DFT results

LiBaIrF6 (space group P312)
functional: r2SCAN + spin-orbit coupling
SOC-induced valence-band spin splitting: 82 meV
magnitude of the conduction-band spin splitting: 52 meV

Nb2 Ta1 Ti1 (space group P4/mmm)
functional: r2SCAN meta-GGA
volume-normalized absorption cross section of a small nanosphere in water (400–700 nm): 16 μm²/μm³
volume-normalized absorption cross section of a small nanosphere in water (700–1350 nm): 4.1 μm²/μm³

Be1 H3 Li1 (space group P-1)
functional: r2SCAN meta-GGA
mh* at 14° from [111]: 0.82 m_e
mh* at 19° from [1−11]: 2.7 m_e
mh* at 22° from [10−1]: 9.9 m_e

Cs2 Ge1 S1 Te2 (space group C2/m)
functional: r2SCAN+rVV10
Ge-site Vzz: -7.31 ×10²¹ V/m²
η of the EFG at Ge: 0.85
Ge NQCC (absolute value): 34.7 MHz
highest Ge NQR frequency: 5.43 MHz
S-site Vzz: -15.3 ×10²¹ V/m²
η of the EFG at S: 0.46

Cl5 Cs2 Mg1 Tl1 (space group Immm)
functional: r2SCAN+rVV10
formation enthalpy: -2.03 eV/atom

Ba1 Ca1 Pd1 Sr2 (space group P4/mmm)
functional: r2SCAN meta-GGA
volume-normalized absorption cross section of a small nanosphere in water (400–700 nm): 46 μm²/μm³
volume-normalized absorption cross section of a small nanosphere in water (700–1350 nm): 9.4 μm²/μm³

Bi4 Ni4 Ti3 (space group I-42m)
functional: HSE06 hybrid DFT
calculated Eg^dir: 1.15 eV
calculated E_gap with SO coupling: 0.57 eV
calculated spin-orbit-corrected direct band-gap energy: 1.12 eV

Co1 Cr4 Mg1 O8 (space group F-43m)
functional: HSE06 hybrid DFT
calculated Eg^dir: 4.47 eV

Au1 Si2 Y2 (space group C2/m)
functional: r2SCAN meta-GGA
average Bader charge of Y: 1.60 e
average Bader charge of Au: -1.38 e
average Bader charge of Si: -0.91 e

Ge1 Se4 Sr2 (space group P2_1/m)
functional: r2SCAN+rVV10
formation enthalpy: -1.50 eV/atom

La3Au4In2 (space group C2/m)
functional: r2SCAN meta-GGA
nearest-neighbour Au–In distance: 2.77 Å
nearest-neighbour La–Au distance: 3.13 Å

Ce1 Cs1 Mn1 Se3 (space group Cmcm)
functional: r2SCAN+rVV10
effective mass of electrons: 7.80 m_e

Mn1 O8 W2 Y1 (space group P-1)
functional: r2SCAN+U
magnetic moment per atom: 0.00 Bohr magnetons per atom

Pt6AlGe (space group P4/mmm)
functional: r2SCAN meta-GGA
average interband contribution to Im(ε) in the 800–2500 nm range: 21

LaHfTaN3 (space group P21/m)
functional: r2SCAN meta-GGA
DOS at EF with SOC: 0.28 per eV per atom
spin-orbit-corrected cohesive energy E_coh: 6.89 eV/atom

Bi1 In2 Mg4 (space group I-42d)
functional: r2SCAN meta-GGA
Mg-site Vzz: 0.43 ×10²¹ V/m²
η of the EFG at Mg: 0.14
Mg NQCC (absolute value): 2.07 MHz
highest Mg NQR frequency: 0.620 MHz
In-site Vzz: -4.94 ×10²¹ V/m²
η of the EFG at In: 0.52